Computed values

* Cs2ZnTe (space group Fm-3m): r2SCAN+rVV10 bulk modulus B 14 GPa
* SrW2O6 (space group C2/m): r²SCAN bulk modulus B 111 GPa
* CaB2C2 (space group I4/mcm): r²SCAN bulk modulus B 142 GPa
* TiWP2 (space group Imm2): r²SCAN bulk modulus B 196 GPa
* UNbC2 (space group R-3m): r²SCAN bulk modulus B 217 GPa
* Y3GaS6 (space group Cmc21): r²SCAN bulk modulus B 69 GPa
* SrCu2In2 (space group C2/m): r²SCAN bulk modulus B 52 GPa
* L12 Fe3Ga: r²SCAN bulk modulus B 173 GPa
* diamond-cubic germanium: r2SCAN+rVV10 bulk modulus B 74 GPa [observed: bulk modulus 76 GPa (isotropic aggregate from single-crystal data)]
* GePN3 (space group Cc): r²SCAN bulk modulus B 121 GPa
* Nb2Mn3Ni (space group P63/mmc): r²SCAN bulk modulus B 134 GPa
* gadolinium dihydride (GdH2) (space group Fm-3m): r²SCAN bulk modulus B 80 GPa